First-principles data

| Compound | Case | Method | Remark | (+2/+1) charge transition level above the VBM of ZnO [eV] | (+1/0) charge transition level above the VBM of ZnO [eV] |
|---|---|---|---|---|---|
| an O vacancy near the interface of amorphous Al2O3 on ZnO(11-20) | 2.4 Å into the ZnO from interface 2, at a site bonded to 4 Zn | TASK | one site in one model; a metastable level in HSE06; not converged with the cell's size; the same calculation in HSE06 missed its lab check | 1.14 | 0.65 |